PET-MAD-S 1.6 (machine-learned potential) predicts that Cu2In2SSe3 (C2, monoclinic) (+3% biaxial strain in the (100) plane) has an energy relative to the unstrained cell of 7.074 meV/atom and a mean in-plane stress, positive in tension of 1.523 GPa.

DFT-PBEsol predicts that Al3P2As (Imm2) (-0.75% uniaxial strain along [001]) (remark: without LO-TO splitting) has a highest zone-center phonon frequency of 433 cm-1.

DFT-PBEsol predicts that intermetallic Ta4Co6RhCu (Cm, monoclinic) has a lattice constant a of 8.369 Å, a lattice constant b of 4.761 Å, a lattice constant c of 7.665 Å, a density of 13.53 g/cm³, a mean distance to the nearest neighbour of 2.467 Å and a β of the conventional cell of 90.48 °.

DFT (LDA) predicts that β′-AuZn (at 10 GPa) has a density of states within about 0.2 eV of the Fermi level of 0.230 states/eV per atom and a mean Fermi velocity of 14.66 10⁵ m/s.

WC gives intermetallic IrCuAl4 (P4/mmm, tetragonal) a density of states within about 0.2 eV of the Fermi level of 0.408 states/eV per atom.

DFT-PBEsol predicts that IrNiCu (P3m1) has a volume of 12.2 Å³/atom.

DFT-PBEsol gives In2Ga2PAs2Sb (Pmm2, orthorhombic) (+1.6% uniaxial strain along [001], other dimensions held) an energy relative to the unstrained cell of 1.699 meV/atom and a uniaxial stress, positive in tension of 1.381 GPa.

DFT-PBE gives a 2D sheet of Al2SeS an ionization energy of 5.97 eV.